1. CH<sub>3</sub>F* -> CH<sub>3</sub>* + F* on RhSi(011) with the MnP structure, Si-terminated, in the b < a < c setting: rev-vdW-DF2 (remark: a structure isn't fully relaxed) d(C–F) at the transition state for the bond being cleaved 1.92 Å, modulus of the imaginary harmonic frequency of the transition structure on a rigid slab 354 cm-1, q<sub>ads</sub>(TS), net Bader charge -0.45 e, E<sub>ZPE</sub>(TS) − E<sub>ZPE</sub>(IS) -0.10 eV
2. Ru(EtCp)2 adsorbed on bare monoclinic HfO2(-111), coverage 0.76 per nm², intact: HSE06-D3//r²SCAN+rVV10 (remark: not checked against measurements) E<sub>ads</sub> (negative for stable adsorption) -1.42 eV